cubic Dy2 O3 [Ia-3], Be-for-Dy substitution (Be_{Dy}), on the 8a site with 6 O neighbours at a mean 2.28 Å; r2SCAN meta-GGA (remark: this charge state isn't settled); Bader charge of the Be atom in charge state +3 1.76 e; Bader charge of the Be atom in charge state +2 1.76 e; Bader charge of the Be atom in charge state -1 1.75 e
orthorhombic C1 N4 Si2 [Aea2], Be-for-C substitution (Be_{C}); r2SCAN meta-GGA (remark: this charge state isn't settled); Bader charge of the Be atom in charge state +4 1.74 e; Bader charge of the Be atom in charge state +3 1.73 e; Bader charge of the Be atom in charge state 0 1.70 e; Bader charge of the Be atom in charge state -1 1.69 e; Bader charge of the Be atom in charge state -2 1.71 e
clean GaP(110), neutral Be atom on Ga's site, 1.25 nm² cell; r2SCAN+rVV10; Be Bader charge, top atomic layer 1.61 e; Bader atomic charge of Be in layer 2 1.60 e; Bader charge of the Be atom in the third atomic layer 1.61 e; net Bader charge on the Be atom, fourth atomic layer 1.61 e; Bader atomic charge of Be in layer 6 1.61 e
rhombohedral ordered PbZr0.5Ti0.5O3 [R3m], Be-for-Zr substitution (Be_{Zr}); r2SCAN meta-GGA (remark: this charge state isn't settled); Bader charge of the Be atom in charge state 0 1.75 e
clean InN (10-10) facet, neutral Be atom on In's site, 1.61 nm² cell; r2SCAN+rVV10; Be Bader charge, top atomic layer 1.73 e; Bader atomic charge of Be in layer 2 1.74 e; Bader charge of the Be atom in the third atomic layer 1.74 e; net Bader charge on the Be atom, fourth atomic layer 1.74 e; Bader atomic charge of Be in layer 6 1.74 e
cubic ordered Ga0.875Al0.125As [F-43m], Be-for-Ga substitution (Be_{Ga}), an ordered alloy, on the 4a site with 4 As neighbours at a mean 2.46 Å; r2SCAN meta-GGA; Bader charge of the Be atom in charge state -1 1.58 e